r²SCAN gives Co substituting for Ru at the coincidence interface of RuAl(110) with N-terminated TiN(111) (most stable site, one solute atom per 1.64 nm², matched at 13:21 surface cells, rotated by 11.3°, TiN strained by 1.7% and -1.2%) (remark: an idealized interface, with no sites tried inside the TiN) a nearest N neighbour distance from the Co solute of 1.89 Å, a nearest Al neighbour distance from the Co solute of 2.48 Å, a net Bader charge of the Co solute of -0.63 e, a Hirshfeld-partitioned magnetic moment of solute Co of 1.11 Bohr magnetons and a Voronoi cell volume of the Co solute of 11.9 Å³.